Calculated properties

compound	symmetry	system	method	remark	highest optical phonon frequency at Γ [1/cm]	experimental value
intermetallic Fe3PtNi2	No. 156	-	PET-OMat-S (machine-learned potential)	without LO-TO splitting	292	-
CdHgTe2	Pmm2	-	r2SCAN	without LO-TO splitting	154	-
intermetallic Nb4W	No. 87	under biaxial strain of +0.75% in the (001) plane	PBEsol	without LO-TO splitting	224	-
15R-SiC	-	under biaxial strain of +1.6% in the (11-20) plane	HSE06	without LO-TO splitting	926	unstrained SiC (15R, R3m): highest zone-centre phonon = 965 cm⁻¹ (Raman)
Mg3SnS4	P4/mmm	+1.8% shear strain between [100] and [001]	r2SCAN	without LO-TO splitting	317	-
intermetallic Rh2CuAl	No. 225	-	HISS	without LO-TO splitting	307	-
VSi	Pnma	-	r2SCAN	without LO-TO splitting	489	-
Si5Ge	No. 156	-	HSE06	without LO-TO splitting	516	-